Simulation summary

| compound | functional | remark | shortest bond from adsorbate Ir to surface Al [Å] | shortest bond from adsorbate Ir to surface Ir [Å] | shortest bond from adsorbate C to surface Ir [Å] | shortest bond from adsorbate H to surface Ir [Å] | longest Ir-C bond length within the adsorbate [Å] | longest C-O bond length within the adsorbate [Å] |
|---|---|---|---|---|---|---|---|---|
| Al/Ir-terminated IrAl(110) with adsorbed IrH(CO)<sub>3</sub> | rev-vdW-DF2 | some starts fell apart, so it may be short-lived | 2.56 | 2.85 | 2.06 | 1.73 | 2.06 | 1.18 |